TiVAs (P4/nmm)
functional: HSE06
calculated band gap: 0.00 eV